DFT results

PBE0-D3(BJ)//ωB97X-D3(BJ) predicts that the gas-phase dissociative ionization e⁻ + Ti(NMe2)4 → Ti(NMe2)3⁺ + NMe2 + 2 e⁻ (remark: not checked against measurements) has a thermochemical threshold energy at 0 K of 8.86 eV.

r2SCAN-D4//ωB97X-D3(BJ) predicts that the gas-phase dissociative ionization e⁻ + TiCl3Br → TiCl3 + Br⁺ + 2 e⁻ (remark: not checked against measurements) has a thermochemical threshold energy at 0 K of 15.33 eV.

r2SCAN on r2SCAN+rVV10 geometries predicts that intact adsorbed hexafluorobutadiene on hydroxylated m-HfO2(-111) slab with 2.3 singly coordinated and 2.3 bridge-bonded OH groups per nm² of surface (surface concentration Γ = 0.76 nm⁻²) (remark: a bond of the surface opens) has a shift of the vacuum level by the adsorbate (relative to the adsorbate-free surface) of 0.60 eV.

DFT (r2SCAN) predicts that an O atom (neighbours Zn at 2.05 Å (which has 4 O), Zn at 2.07 Å (4 O), In at 2.15 Å (4 O), In at 2.17 Å (5 O); 2.92 Å from the defect) at an O vacancy (charge +1; the missing O was bonded to 3 In and 1 Ga; nearest metals In at 2.4 Å, In at 2.4 Å, In at 2.6 Å, Ga at 2.9 Å and Zn at 3.1 Å) in amorphous mixed oxide of indium, gallium and zinc in the atomic proportions 1:2:1 (remark: a learned potential made the glass; it may ionize in a larger cell; this form is never the stable one in HSE06) has a net s spin on the atom (in its PAW sphere) of 0.011 electrons and a net p spin on the atom (in its PAW sphere) of 0.068 electrons.

r2SCAN+rVV10 gives La,Ti-codoped t-HfO2 (P42/nmc) with 12.5% La and 6.25% Ti on the cation sublattice and 3.12% of O sites vacant for charge compensation (fully relaxed Hf26La4Ti2O62 supercell, one special quasi-random structure) (remark: the tetragonal cell is distorted, and is tetragonal only on average) a mean Born effective charge of La of 4.23 e, a mean Born effective charge of Hf of 5.21 e, a mean Born effective charge of Ti of 5.02 e and a mean Born effective charge of O of -2.62 e.

DFT (LDA) gives Mg-Ti co-doped wurtzite GaN with 16.7% Mg and 16.7% Ti on the cation sites (0 GPa, Ga32Mg8Ti8N48 quasirandom supercell, single configuration, one polar domain) (remark: the same calculation in r2SCAN+rVV10 missed its lab check) a piezoelectric constant d33 of 6.5 pm/V, a piezoelectric constant d31 of -2.8 pm/V, a piezoelectric constant d15 of -3.3 pm/V and a piezoelectric constant d33,f of a clamped film (along c) of 4.24 pm/V.

ωB97M-V//ωB97X-D3(BJ) gives gaseous SnMe2Et⁺ (cation of: ethyldimethyltin) a ground-state spin multiplicity of 1.

harmonic transition-state theory on r2SCAN+rVV10//rev-vdW-DF2 predicts that loss of one F atom from adsorbed SiHF to the surface, forming SiH* and F*, on Si-terminated MoSi2(112) in the tetragonal phase (remark: the same calculation in rev-vdW-DF2 missed its lab check on barriers; the surface itself rearranges) has a log10 of the forward rate constant in s⁻¹ (200 °C) of 6.4, a log10 of the forward rate constant in s⁻¹ (300 °C) of 7.5, a log10 of the forward rate constant in s⁻¹ (400 °C) of 8.2 and a log10 of the backward rate constant in s⁻¹ (300 °C, per site at unit coverages) of 3.9.

optB88-vdW//r2SCAN+rVV10 gives the reaction NH2* + EtOH → OEt* + NH3 (EtOH = ethanol) on AlN(0001) with 0.75 ML NH2 + 0.25 ML NH3 on the surface Al atoms (1.00 nm² surface unit cell) (remark: not checked against measurements; the polar slab has an unscreened field) a reaction energy (from the separated reactants to the separated products) of -0.64 eV.

HSE06 on r2SCAN geometries gives an O atom (bonded to 4 In; 3.49 Å from the defect) at interstitial H (charge -1; as a hydroxyl; nearest metals In at 2.6 Å, In at 2.7 Å, In at 2.8 Å, In at 2.9 Å and In at 2.9 Å) in amorphous In-Zn oxide (In:Zn = 5:1) (remark: such values missed their lab check; a learned potential made the glass; it may ionize in a larger cell; metals trap two of the electrons, and in HSE06 such forms are almost never as stable as charge +1; includes a lasting rearrangement of the glass) a quadrupole coupling C_Q of ¹⁷O of 1.06 MHz.

DFT (r2SCAN) predicts that Ag segregated at the fcc Cu Σ5 (210)[001] symmetric tilt GB (replacing Cu, 3.5 solute atoms per nm²) has a shortest Ag-Cu distance of 2.68 Å, a Bader charge of the Ag solute of -0.10 e and an expansion normal to the boundary, relative to the clean one of 0.18 Å.

transition-state theory on HSE06-D3(BJ)//r2SCAN+rVV10 gives (dimethylamino)trimethylsilane adsorbed on amorphous MoO3, OH coverage 4.1 nm⁻² (native MoOx model) (1.46 nm² surface unit cell, gas-phase pressure of 10 Pa) (remark: not checked against measurements; a lower, reacted state exists; an electron probably moves on adsorption; one patch of a glass that a learned potential made; the adsorbed molecule is an ion) a log10 of the equilibrium fractional coverage by the intact molecule, ignoring reactions (250 °C) of -7.7.

r2SCAN+rVV10 gives the reaction SiH2CH3* + H* → SiH2* + CH4(g) (elimination from an adsorbed fragment; the group's CH3 leaves with the other site's H) at the two atoms of one dimer (Ge-SiH2CH3 and Ge-H) on otherwise H-covered Si(001)-2×1 (2.36 nm² cell) (remark: not checked against measurements; the path's product lies well above the lowest) a reverse barrier (from the adsorbed products) of 0.83 eV.

B2GP-PLYP-D3(BJ)//ωB97X-D3(BJ) predicts that the gas-phase dissociation TeMe(SMe) → Te(SMe) + CH3 (remark: not checked against measurements) has a bond dissociation energy at 0 K of 2.07 eV.

ωB97M-V//r2SCAN+rVV10 gives the reaction Zn* + 2 Cl* + en(g) → Zn vacancy + ZnCl2(en)(g) (en = ethylenediamine) at a top Zn atom (originally bonded to 4 Cl) on δ-ZnCl2(100) (1.82 nm² cell) (remark: not checked against measurements) an overall reaction energy per atom removed of 0.80 eV.

r2SCAN ΔSCF on r2SCAN+rVV10 geometries gives a surface N atom (bonded to 2 Si, and to Al of the adsorbate; 1.4 Å below the adsorbate-free surface's top heavy atom) beside the adsorbed product of the step N-AlEt2* + NH3 → N-AlEt(NH2)* + C2H6 (earlier: AlEt3 monomer binds at N-H and loses Et as C2H6) on β-Si3N4(0001) with 6.0 NH2 and 6.0 NH per nm² (coverage 0.67 per nm²) (remark: its lab check passed, but had no case like this; the product may have lower forms) a core-level N 1s binding energy (from the vacuum level of the adsorbate-free surface, calibrated to one measured line) of 399.93 eV, a core-level N 1s binding-energy shift (relative to the substrate's own line) of -0.49 eV, an initial-state part of the N 1s shift (relative to the substrate's own line) of -0.55 eV and a final-state (screening) part of the N 1s shift (relative to the substrate's own line) of 0.06 eV.

hybrid DFT (HSE06) gives O-deficient site (V_O) with added H close to the a-HfO2/a-InGa3Zn2O8 interface (1.0 Å into the a-HfO2 from interface 1) (remark: one site in one model; includes a wider rearrangement of the stack; a lower structure may be missing; the passivant doesn't stay bonded at the defect; not checked against measurements) a binding energy (positive if bound) relative to a free H atom (Fermi level at the VBM of amorphous InGa3Zn2O8) of 5.38 eV, a binding energy (positive if bound) relative to a free H atom (Fermi level at mid-gap of amorphous InGa3Zn2O8) of 3.95 eV and a binding energy (positive if bound) relative to a free H atom (Fermi level at the CBM of amorphous InGa3Zn2O8) of 2.52 eV.

r2SCAN + Kubo-Greenwood on PBEsol geometries gives random vacancies on the Si sublattice of cubic RuSi (Pm-3m) (6% of Si sites, equivalent to 2.8 per 100 total lattice sites, no thermal vibrations, isotropic average) (remark: not checked against measurements; the extrapolation to zero broadening is over 20% unsure; may be somewhat high, as the method gives the perfect crystal a resistivity too) a residual resistivity of 10.4 μΩ cm and a residual resistivity per defect concentration of 3.7 μΩ cm per % of sites.

r2SCAN+rVV10 predicts that a surface Ru atom (bonded to H and 9 Ru, and to C of the adsorbate; 0.1 Å above the adsorbate-free surface's top heavy atom) beside intact adsorbed HfCp2Cl2 on bare Ru(0001) (coverage 0.99 per nm²) (remark: at best metastable, as a reacted form is lower) has a bond length Ru-H of 1.92 Å, a shortest bond length Ru-Ru of 2.62 Å, a longest bond length Ru-Ru of 2.74 Å and a bond length Ru-C (to the adsorbate) of 2.47 Å.

r2SCAN+rVV10 predicts that an isolated Ru adatom on W(110) with 25% Pb in the top layer (remark: not checked against measurements; the adatom is metastable, as it's lower once it enters or rearranges the surface; the added element's arrangement is assumed) has a hopping diffusion barrier in the easiest direction of 1.552 eV and a barrier for exchange with a surface atom of 1.232 eV.

r2SCAN+rVV10 gives t-phase Hf0.5Zr0.5O2 (P42/nmc) with 6.25% Al (cation-site basis) and 1.56% compensating O vacancies (O-site basis) (0% biaxial strain relative to the polar phase's (001) plane, lowest-energy orientation for this phase, one Hf15Zr15Al2O63 SQS cell) (remark: the tetragonal cell is distorted, and is tetragonal only on average; the atoms moved further after the cell was relaxed, which leaves some stress) a mean Born effective charge of Al of 3.24 e, a mean Born effective charge of Hf of 5.15 e, a mean Born effective charge of Zr of 5.32 e and a mean Born effective charge of O of -2.60 e.

r2SCAN-D4//PBE0-D3(BJ) gives the gas-phase reaction Hf(OMe)3(OiPr) → Hf(OMe)3 + OiPr (remark: not checked against measurements) a bond dissociation enthalpy at 298 K of 468.4 kJ/mol.

r2SCAN-D4//ωB97X-D3(BJ) gives gaseous RuBr(CO)4 (name: bromotetracarbonylruthenium) (remark: not checked against measurements) a vertical ionization energy of 7.90 eV, an adiabatic ionization energy of 7.70 eV, a vertical electron affinity of 2.25 eV, an adiabatic electron affinity of 2.91 eV and an anion vertical detachment energy of 3.74 eV.

PBEsol on r2SCAN geometries predicts that an extra Cu atom in amorphous sp²-bonded BN (charge +1, mean over cells) (remark: not checked against measurements; the glass is a bond-switching model; the guest binds to a flaw of the glass in some cells; may be too low, as a lower state was found) has a barrier to migrate 10 Å from its lowest site of 1.86 eV.